[rVV10] Hf2PtS6 in P-3m1: direction-averaged hole mass mh (harmonic mean) = 0.973 m_e, isotropic shear modulus μ (Hill approximation) = 28.02 GPa, Hill-averaged Young's modulus = 69.23 GPa, C11 = 151.1 GPa, C12 = 34.43 GPa
[HISS] Sr2Bi2O2Te3 in C2/m (remark: doubtful): direction-averaged hole mass mh (harmonic mean) = 0.434 m_e
[rSCAN] Li2BaTe2 in I4/mmm: direction-averaged hole mass mh (harmonic mean) = 0.531 m_e
[DFT-PBEsol] ordered Cs0.5K0.5AuF4 in Imm2: direction-averaged hole mass mh (harmonic mean) = 2.873 m_e
[DFT-PBEsol] ordered Mg0.4Zn0.6S0.6Te0.4 in R3m (remark: doubtful: the gap is so narrow that the bands may be inverted): direction-averaged hole mass mh (harmonic mean) = 0.293 m_e
[r2SCAN+D3(BJ)-ATM] Cs2NaTa3O9 in P-3m1 (remark: doubtful): direction-averaged hole mass mh (harmonic mean) = 1.514 m_e
[TASK] NaTlSSe in I212121: direction-averaged hole mass mh (harmonic mean) = 0.793 m_e
[DFT-r2SCAN] Hg2SiSe4 in I-4: direction-averaged hole mass mh (harmonic mean) = 0.783 m_e, highest phonon frequency at q = 0 for the cell used in the calculation = 418.9 cm⁻¹
[DFT-r2SCAN] Ge2BiInTe5 in Cm: direction-averaged hole mass mh (harmonic mean) = 0.175 m_e
[DFT-r2SCAN] Na4Hg4Te3Se in Cm: direction-averaged hole mass mh (harmonic mean) = 0.492 m_e, highest phonon frequency at q = 0 for the cell used in the calculation = 215.3 cm⁻¹, mixing enthalpy with respect to C2/m NaHgSe and C2/m NaHgTe = 2.489 meV/atom
[DFT-PBEsol] Mg2Be3STe4 in R3m: direction-averaged hole mass mh (harmonic mean) = 0.423 m_e, isotropic shear modulus μ (Hill approximation) = 18.60 GPa, Hill-averaged Young's modulus = 49.59 GPa, C11 = 71.49 GPa, C12 = 37.35 GPa
[DFT-PBEsol] Y3Sc2Ga2N7 in R-3m: direction-averaged hole mass mh (harmonic mean) = 0.604 m_e, isotropic shear modulus μ (Hill approximation) = 83.27 GPa, Hill-averaged Young's modulus = 218.0 GPa, C11 = 335.3 GPa, C12 = 137.6 GPa
[SCAN] ordered FrCs3Te1.5Se0.5 in Fmm2: direction-averaged hole mass mh (harmonic mean) = 1.997 m_e
[DFT (LDA)] MgZn2S2Te in Imm2: direction-averaged hole mass mh (harmonic mean) = 0.569 m_e
[DFT (LDA)] PbTiTeO6 in P312: direction-averaged hole mass mh (harmonic mean) = 0.641 m_e
[mBJ] LiSrAs in P63/mmc: direction-averaged hole mass mh (harmonic mean) = 0.333 m_e, median photon energy hν for optical transitions = 4.291 eV